First-principles data

| Formula | Symmetry | System | Theory | Magnetic moment [μB/atom] |
|---|---|---|---|---|
| Fe2Sb3 | R-3c | - | HSE | 0.7 |
| (100)-oriented Cu2Ni3Co2 surface | I4mm | 6.1 Å thick layer | SOGGA | 0.8 |
| Ru3Co5Zr6Mg2 | Pm | - | GGA-PBEsol | 0.1 |
| FeNb2Te5S | Cm | - | HSE | 0.2 |